Q: What does r²SCAN give for O segregant at the Ti-terminated Rh(111)/TiN(111) coincidence interface (solute at the most stable interstitial site, one per 1.00 nm², 16:13 coincidence cell, 13.9° rotation, TiN strained by -0.4% and -0.4%) (remark: not checked against measurements; an idealized interface, with no sites tried inside the TiN)?
A: The solute segregation energy, referenced to an interstitial site in bulk Rh (negative values favour segregation) is -2.79 eV.

Task: estimate the r²SCAN result for C at the Σ3 symmetric tilt boundary with (111) boundary plane and [1-10] tilt axis in fcc Rh (on a Rh site at a distance of 3.3 Å from the grain boundary plane, 1 solute atom per 0.75 nm² of boundary) (remark: this method missed its lab check; the solute relaxes over 1 Å off that site).
Answer: solute segregation energy, referenced to an interstitial site in bulk Rh (negative values favour segregation) 1.19 eV

Task: estimate the RPBE result for B at the coincidence interface of Rh(111) with N-terminated wurtzite AlN(000-1) (one solute atom per 0.75 nm², matched at 4:3 surface cells, rotated by 30°, AlN strained by -0.1% and -0.1%) (remark: not checked against measurements; an idealized interface, with no sites tried inside the AlN).
Answer: impurity segregation energy at the preferred site with respect to an interstitial position in bulk Rh (negative = exothermic) -0.36 eV